DFT results

harmonic transition-state theory on RPBE//rev-vdW-DF2 predicts that the reaction Co(tmeda)Cl2* + AlCl2* → Co(tmeda)Cl* + AlCl3* on Al/Co-terminated CoAl(110) (tmeda: tetramethylethylenediamine) (remark: may include the slab's own magnetism; a lower minimum lies just before the saddle; only an estimate, as no saddle converged) has a log10 of the forward rate constant in s⁻¹ (200 °C, per site at unit coverages) of 12.7, a log10 of the forward rate constant in s⁻¹ (300 °C, per site at unit coverages) of 12.5 and a log10 of the forward rate constant in s⁻¹ (400 °C, per site at unit coverages) of 12.5.
rev-vdW-DF2 predicts that BH2OC(CF3)(CHC(CF3)(O)) on Ir(111) (remark: this method missed its lab check on binding energies; a bond is so stretched that an adsorbate may be little more than its pieces; some starts fell apart, so it may be short-lived) has a harmonic free energy of adsorption at 10 Pa (200 °C) of -0.62 eV, a harmonic free energy of adsorption at 10 Pa (300 °C) of -0.31 eV and a harmonic free energy of adsorption at 10 Pa (400 °C) of -0.01 eV.